First-principles data

Formula	Case	Functional	Remark	Quadrupole coupling C_Q of ¹⁷O [MHz]
low-density non-crystalline InGaZnO4 (mass density 4.75 g/cm³)	O atom (bonded to 2 In, 1 Ga and 1 Zn; 2.84 Å from the defect) at an O vacancy holding one H (charge +1; as H on metal; the missing O was bonded to 2 In, 1 Ga and 1 Zn; nearest metals Zn at 2.1 Å, Ga at 2.2 Å, In at 2.6 Å, In at 2.7 Å and Ga at 3.3 Å)	LAK on r2SCAN geometries	such values missed their lab check; a learned potential made the glass	2.78